First-principles data

AuSn₂ intermetallic [Pnnm]; r2SCAN meta-GGA; minimum Au–Sn interatomic distance: 2.74 Å
Ti₆CoCu intermetallic [I4/mmm]; r2SCAN meta-GGA; minimum Ti–Co interatomic distance: 2.63 Å; minimum Ti–Cu interatomic distance: 2.63 Å; closest Ti–Ti contact distance: 2.85 Å
Fr5PuO6 [C2/m]; r2SCAN+U; minimum Pu–O interatomic distance: 2.01 Å; minimum Fr–O interatomic distance: 2.95 Å
LiGe2MoO6 [C2/c]; r2SCAN+U; minimum Ge–O interatomic distance: 1.72 Å; minimum Li–O interatomic distance: 2.04 Å; minimum Mo–O interatomic distance: 2.08 Å
Ba₄MgRh₂Cu intermetallic [P6̄m2]; r2SCAN+rVV10; minimum Mg–Rh interatomic distance: 2.57 Å; minimum Rh–Cu interatomic distance: 2.57 Å; minimum Ba–Rh interatomic distance: 3.25 Å; minimum Ba–Mg interatomic distance: 3.41 Å
CaLa2Fe3O9 [Pnma]; r2SCAN+U; minimum Fe–O interatomic distance: 1.92 Å; minimum Ca–O interatomic distance: 2.37 Å; minimum La–O interatomic distance: 2.42 Å
Sr₂Au₃Zn₆ intermetallic [P6̄2m]; r2SCAN meta-GGA; closest Zn–Zn contact distance: 2.52 Å; minimum Au–Zn interatomic distance: 2.63 Å; minimum Sr–Au interatomic distance: 3.23 Å
F₈O₅Y₆ [P2₁2₁2]; r2SCAN meta-GGA; minimum Y–O interatomic distance: 2.15 Å; minimum Y–F interatomic distance: 2.23 Å
CuO₆SnTe [C2/c]; r2SCAN meta-GGA; minimum Te–O interatomic distance: 1.91 Å; minimum Cu–O interatomic distance: 1.99 Å; minimum Sn–O interatomic distance: 2.01 Å
TiVW [P3m1]; r2SCAN meta-GGA; minimum V–W interatomic distance: 2.65 Å; minimum Ti–W interatomic distance: 2.72 Å
manganese titanium selenide MnTiSe₄ [C2/m]; r2SCAN+rVV10; minimum Mn–Se interatomic distance: 2.49 Å; minimum Ti–Se interatomic distance: 2.54 Å
rubidium magnesium plutonium chloride RbMgPuCl₆ [P3̄1c]; r2SCAN+rVV10; minimum Mg–Cl interatomic distance: 2.51 Å; minimum Pu–Cl interatomic distance: 2.73 Å; minimum Rb–Cl interatomic distance: 3.23 Å
lanthanum ytterbium aluminum oxide LaYbAl₃O₇ [P2₁]; r2SCAN meta-GGA; minimum Al–O interatomic distance: 1.74 Å; minimum Yb–O interatomic distance: 2.40 Å; minimum La–O interatomic distance: 2.47 Å
Sc₁₁Cu₄Zn₉ intermetallic [Cmmm]; r2SCAN meta-GGA; minimum Sc–Cu interatomic distance: 2.65 Å; minimum Cu–Zn interatomic distance: 2.71 Å; closest Zn–Zn contact distance: 2.77 Å; minimum Sc–Zn interatomic distance: 2.86 Å
Ca₃Y₃Pt₄ intermetallic [Amm2]; r2SCAN meta-GGA; minimum Y–Pt interatomic distance: 2.96 Å; minimum Ca–Pt interatomic distance: 2.98 Å; closest Pt–Pt contact distance: 2.98 Å
Sc2FeNiGa4 [Amm2]; r2SCAN meta-GGA; minimum Ni–Ga interatomic distance: 2.45 Å; minimum Fe–Ga interatomic distance: 2.48 Å; minimum Sc–Ni interatomic distance: 2.74 Å; minimum Sc–Fe interatomic distance: 2.79 Å
barium silver telluride Ba₃Ag₂Te₄ [C2/m]; r2SCAN+rVV10; minimum Ag–Te interatomic distance: 2.86 Å; minimum Ba–Te interatomic distance: 3.38 Å
NaO₄SiSm [Pnma]; r2SCAN meta-GGA; minimum Si–O interatomic distance: 1.61 Å; minimum Sm–O interatomic distance: 2.28 Å; minimum Na–O interatomic distance: 2.37 Å
La₂PtSn₃ intermetallic [Cm]; r2SCAN meta-GGA; minimum Pt–Sn interatomic distance: 2.67 Å; minimum La–Pt interatomic distance: 3.21 Å; minimum La–Sn interatomic distance: 3.24 Å
Eu2I3Br [P3m1]; r2SCAN+rVV10; minimum Eu–Br interatomic distance: 3.03 Å; minimum Eu–I interatomic distance: 3.23 Å
CaPd3In6 [P21/m]; r2SCAN meta-GGA; minimum Pd–In interatomic distance: 2.66 Å; minimum Ca–Pd interatomic distance: 3.17 Å
La₃Cu₂Ag₂ intermetallic [C2/m]; r2SCAN meta-GGA; closest Cu–Cu contact distance: 2.47 Å; minimum Cu–Ag interatomic distance: 2.77 Å; minimum La–Cu interatomic distance: 3.02 Å
Mg₂NbRh₃ intermetallic [P3̄m1]; r2SCAN meta-GGA; minimum Mg–Rh interatomic distance: 2.67 Å; minimum Nb–Rh interatomic distance: 2.67 Å
lithium protactinium plutonium chloride Li₂PaPuCl₈ [P1̄]; r2SCAN+rVV10; minimum Li–Cl interatomic distance: 2.32 Å; minimum Pa–Cl interatomic distance: 2.65 Å; minimum Pu–Cl interatomic distance: 2.77 Å
calcium nickel iridium silicide CaNiIrSi₂ [I4̄m2]; r2SCAN meta-GGA; minimum Ir–Si interatomic distance: 2.35 Å; minimum Ni–Si interatomic distance: 2.35 Å; minimum Ca–Si interatomic distance: 3.09 Å
Hf₂MoIr intermetallic [P4/mmm]; r2SCAN meta-GGA; minimum Hf–Ir interatomic distance: 2.83 Å; minimum Hf–Mo interatomic distance: 2.83 Å
lunar caustic (AgNO₃) [Pbca]; r2SCAN meta-GGA; minimum N–O interatomic distance: 1.25 Å; minimum Ag–O interatomic distance: 2.41 Å
Au₄InSnBi₂ intermetallic [Imma]; r2SCAN meta-GGA; minimum Au–Sn interatomic distance: 2.82 Å; minimum Au–In interatomic distance: 2.83 Å; minimum Au–Bi interatomic distance: 2.95 Å
Ta₂VPt₃ intermetallic [Pmma]; r2SCAN meta-GGA; minimum Ta–Pt interatomic distance: 2.78 Å; minimum V–Pt interatomic distance: 2.78 Å
cesium thallium manganese chloride Cs₂TlMnCl₆ [Fm3̄m]; r2SCAN+U+rVV10; minimum Mn–Cl interatomic distance: 2.47 Å; minimum Tl–Cl interatomic distance: 2.82 Å; minimum Cs–Cl interatomic distance: 3.74 Å
chromium diphosphide (CrP₂) [Cmc2₁]; r2SCAN meta-GGA; closest P–P contact distance: 2.16 Å; minimum Cr–P interatomic distance: 2.34 Å
Ti₂Al₃ intermetallic [Fdd2]; r2SCAN meta-GGA; closest Al–Al contact distance: 2.66 Å; minimum Ti–Al interatomic distance: 2.68 Å